First-principles data

the reaction CH3CH2CHC* → CH3CHCHC* + H* on Si-terminated tetragonal WSi2(112) | harmonic transition-state theory on rev-vdW-DF2 (remark: this method missed its lab check on barriers) | log10 of the forward rate constant in s⁻¹ (200 °C) 9.0 | log10 of the forward rate constant in s⁻¹ (300 °C) 9.8 | log10 of the forward rate constant in s⁻¹ (400 °C) 10.3 | log10 of the backward rate constant in s⁻¹ (300 °C, per site at unit coverages) 3.6
4H-SiC in P6$_{3}$mc, #186, C self-interstitial, 4H polytype, charge -1, spin 1/2, about Cs symmetry, nucleus: C with 1 C at 1.43 Å and 3 Si at 1.78 to 2.03 Å, part of the defect, 1.43 Å from the atom with the most spin | HSE06 | principal ¹³C hyperfine value (smallest in size) 16.2 MHz | principal ¹³C hyperfine value (middle in size) -16.5 MHz | principal ¹³C hyperfine value (largest in size) -19.2 MHz | core-polarization part of the isotropic ¹³C hyperfine coupling -11.4 MHz
amorphous Al2O3 with 7.2 OH per nm², reaction O-[C3H9Si]* + MoO2Cl2 → O-MoO2Cl* + [C3H9Si]Cl at a full inhibitor layer of (diethylamino)trimethylsilane (bound by SiMe3(NEt2) + H* → SiC3H9* + C4H11N; 2.7 per nm²), less one molecule per cell,, 1.11 nm² cell | HSE06-D3(BJ)//r2SCAN+rVV10 (remark: not checked against measurements; one patch of a glass that a learned potential made; the slab has a lower form) | transition-state energy (relative to the separated reactants) 0.07 eV | activation barrier (from the adsorbed state) 1.33 eV | reaction energy (from the separated reactants to the adsorbed products) -0.92 eV | reaction energy (from the separated reactants to the separated products) -0.33 eV
gas-phase dissociative ionization e⁻ + TaPhF4 → TaPhF3⁺ + F + 2 e⁻ | PBE0-D3(BJ)//ωB97X-D3(BJ) (remark: not checked against measurements) | thermochemical threshold energy at 0 K 12.48 eV
an isolated pair of neutral Ta and Ir atoms, lowest electronic state found, relative to the separate atoms | scalar-relativistic r2SCAN (remark: not checked against measurements; lacks spin-orbit coupling, which matters here) | interaction energy (1.1 Å apart) 165.0 eV | interaction energy (1.2 Å apart) 98.30 eV | interaction energy (1.3 Å apart) 57.40 eV | interaction energy (1.4 Å apart) 31.91 eV | interaction energy (1.5 Å apart) 16.11 eV | interaction energy (1.6 Å apart) 6.414 eV
pre-reactive complex of the abstraction TaF$_{5}$ + CH$_{3}$ → TaF$_{4}$ + CH$_{3}$F in the gas phase, calculated as a doublet | r2SCAN-D4//ωB97X-D3(BJ) (remark: not checked against measurements; strong spin-orbit coupling is left out) | enthalpy at 298 K relative to the separated reactants -26.5 kJ/mol
gas-phase dissociative ionization e⁻ + HfF4(NHMe2) → HfF3(NHMe2)⁺ + F + 2 e⁻ | PBE0-D3(BJ)//ωB97X-D3(BJ) (remark: not checked against measurements) | thermochemical threshold energy at 0 K 12.33 eV
initially clean Mo(100) after adsorption of 1.3 Cl atoms per nm², reaction Cl(g) → Cl(surface), 0.79 nm² supercell | r2SCAN+rVV10 (remark: this method missed its lab check; a rebuilt layer, which a real surface needn't reach; r2SCAN+rVV10's magnetism here may be an artefact) | mean reaction energy (from zero up to this coverage) -4.77 eV
(2×2)-O_fcc/Ir(111) at θ_O = 0.25, O atom (bonded to Ru) of intact adsorbed RuO4, coverage 0.98 × 10¹⁴ cm⁻² | RPBE ΔSCF on r2SCAN+rVV10 geometries (remark: its lab check passed, but had no case like this; a bond of the surface opens) | core-level O 1s binding energy (from the Fermi level, calibrated to one measured line) 529.37 eV
porous organosilicate glass (SiCOH) with a CH3:Si ratio of 2:3 (Si$_{27}$C$_{18}$O$_{45}$H$_{54}$ model), one CO2 molecule, lowest-energy site in one cell, centered 2.83 Å from the nearest atom of the pristine glass, shortest contact O–H 2.72 Å | r2SCAN+rVV10 (remark: not checked against measurements; the glass is a bond-switching model) | solution energy (from the free gas, negative if bound) -0.41 eV | zero-point correction to the solution energy 0.02 eV
a-Si$_{3}$N$_{4}$ with 4.3 NH$_{2}$/nm² and 4.3 NH/nm², reaction N-H* + AlHMe2 → N-AlHMe* + CH4 (AlHMe2 = hydridodimethylaluminium), at a gas pressure of 10 Pa, in a 1.16 nm² simulation cell | transition-state theory on ωB97M-V//r2SCAN+rVV10 (remark: r2SCAN+rVV10 missed its lab check on sticking probabilities; a higher saddle may lie on the way; its edge-sharing tetrahedra may be unusually reactive; one patch of a glass that a learned potential made; the slab has a lower form; with estimated vibrations) | log10 of the net rate per site in s⁻¹, ignoring competing reactions (150 °C) -2.3 | log10 of the net rate per site in s⁻¹, ignoring competing reactions (250 °C) 0.6 | log10 of the net rate per site in s⁻¹, ignoring competing reactions (350 °C) 2.2 | log10 of the net rate per site in s⁻¹, ignoring competing reactions (450 °C) 1.9
gaseous CrO2(NH2)2, name: diamidodioxochromium | PBE0-D3(BJ)//ωB97X-D3(BJ) (remark: not checked against measurements; the double hybrid and the other functionals disagree; a structure keeps a stray imaginary mode) | vertical ionization energy 9.25 eV | adiabatic ionization energy 9.09 eV | vertical electron affinity 1.27 eV | adiabatic electron affinity 2.15 eV
oxygen vacancy in Ru(0001)/a-Al$_{2}$O$_{3}$/Ru(0001) stack, interface #1, 7.1 Å from the electrode's outermost atomic layer, in amorphous Al$_{2}$O$_{3}$, CN = 3 (Al), 10.5×10¹³/cm² | HSE06 (remark: one site in one model; the charge is unsure; run without spin) | charge state at the electrode's Fermi level 2 e
tetragonal rutile SnO$_{2}$, Fe substituting for Sn, charge 0, spin 2, about D2h symmetry, nucleus: Sn with 6 O at 2.05 to 2.12 Å, 3.7 Å from the atom with the most spin, mean of 4 alike | PBEsol on HSE06 geometries | net spin on the atom (in its Voronoi cell) 0.002 electrons
gaseous ZrEtCl, name: chloro(ethyl)zirconium | ωB97M-V without VV10//ωB97X-D3(BJ) (remark: not checked against measurements; a ground state's spin is unsure) | mean static electronic polarizability 17.2 Å³
Ca$_{5}$Cu$_{2}$Cd intermetallic in I4/mcm, #140 | r2SCAN | lattice constant a 7.883 Å | lattice constant c 14.771 Å